Calculated properties

amorphous In-Ga-Zn-O (In:Ga:Zn = 4:1:1), In atom (bonded to 6 O at 2.07 to 2.36 Å), defect-free, melt-quenched sample 6
functional: LAK on r2SCAN geometries
remark: such values missed their lab check, which had only other elements; a learned potential made the glass; the sign means little, as η is near 1
¹¹⁵In quadrupole coupling C_Q (eQV_zz/h): -142 MHz

amorphous InZnO_x (In/Zn = 1/5), Zn atom (bonded to 4 O; 2.53 Å from the defect) at an O vacancy holding two H (charge +2; as one H on metal and a hydroxyl; the missing O was bonded to 4 Zn; nearest metals Zn at 1.9 Å, Zn at 2.0 Å, Zn at 2.2 Å, Zn at 2.4 Å and Zn at 2.7 Å)
functional: HSE06 on r2SCAN geometries
remark: such values missed their lab check; a learned potential made the glass
zinc-67 quadrupolar coupling C_Q: 14.7 MHz

reaction Si3H8* → SiH3SiH2* + SiH3* on Si-terminated PtSi(011) (axes b < a < c) precovered with 6.3 Cl per nm², supercell area of 1.58 nm²
functional: optB88-vdW//rev-vdW-DF2
remark: the same calculation in rev-vdW-DF2 missed its lab check on clean surfaces' barriers; the clean surface was searched harder than the layer
TS energy shift, covered minus clean surface, gas-referenced: 1.33 eV

amorphous Ga-Zn oxide (Ga:Zn = 5:1), O atom (neighbours Ga at 1.86 Å (which has 4 O), Ga at 1.99 Å (3 O), Ga at 2.15 Å (5 O), Ga at 2.20 Å (5 O); 3.99 Å from the defect) at an O vacancy holding one H (charge 0; as H on metal; the missing O was bonded to 2 Ga and 1 Zn; nearest metals Ga at 1.6 Å, Zn at 2.1 Å, Ga at 2.8 Å, Ga at 3.1 Å and Ga at 3.2 Å)
functional: DFT (r2SCAN)
remark: a learned potential made the glass; this form is never the stable one in HSE06
s-projected atomic spin population (PAW sphere): 0.009 electrons
atomic p spin population (PAW sphere): 0.047 electrons

hydroxylated α-cristobalite SiO2(101) (single silanols, 4.9 OH/nm²), F atom (in a molecule with no bond to the surface; bonded to I; F-I 1.83 Å) of intact adsorbed IF5, surface coverage 0.61 nm⁻²
functional: r2SCAN+rVV10
Δz above the uppermost heavy atom of the adsorbate-free surface: 3.4 Å

amorphous In-Ga-Zn oxide (In:Ga:Zn = 2:1:3), O atom (neighbours Zn at 1.88 Å (which has 4 O), Zn at 1.91 Å (4 O), Zn at 1.93 Å (4 O); 2.98 Å from the defect) at an O vacancy (charge 0; the missing O was bonded to 2 In, 1 Ga and 1 Zn; nearest metals In at 2.3 Å, In at 2.4 Å, Zn at 2.5 Å, Ga at 3.0 Å and Zn at 3.2 Å), 1 eV broadening, energy scale calibrated to ZnO's measured peak
functional: LAK with a full core hole on r2SCAN geometries
remark: such values missed their lab check; a learned potential made the glass
oxygen K-edge photoabsorption onset (defined by σ reaching 0.25 Mb): 531.52 eV
O K-edge XAS centroid (528–548 eV): 538.42 eV
1st peak energy in O K-XANES (of 2 peaks): 534.5 eV
O K-edge photoabsorption peak location (no. 2 of 2): 542.9 eV

reaction AlH3(N(CH3)3)* → AlH3* + N(CH3)3* on Al/Sc-terminated Al3Sc(111) precovered with 2.5 (MeCp) per nm², supercell area of 2.03 nm²
functional: harmonic transition-state theory on r2SCAN+rVV10//rev-vdW-DF2
remark: the same calculation in rev-vdW-DF2 missed its lab check on clean surfaces' barriers; the surface itself rearranges; the layer rearranges into a higher form than its reference, and a lower one may exist; it may split as it lands; may include a further rebuilding of the surface; may be too fast, as any rise to the separated fragments isn't counted
200 °C forward rate constant, log10(k/s⁻¹): 6.8
300 °C forward rate constant, log10(k/s⁻¹): 7.7
400 °C forward rate constant, log10(k/s⁻¹): 8.4

amorphous In-Zn oxide (In:Zn = 2:1), In atom (bonded to 6 O; 3.99 Å from the defect) at an O vacancy (charge 0; the missing O was bonded to 1 In and 3 Zn; nearest metals Zn at 1.9 Å, In at 2.2 Å, Zn at 2.3 Å, Zn at 2.3 Å and In at 3.3 Å)
functional: DFT (r2SCAN)
remark: not checked against measurements; a learned potential made the glass; includes a lasting rearrangement of the glass; with the core hole its sign may differ
In 1s binding energy shift in the initial-state approximation, relative to the In mean in the pristine film: 0.07 eV
initial-state In 1s core-level binding energy shift relative to the same atom in the defect-free structure: 0.06 eV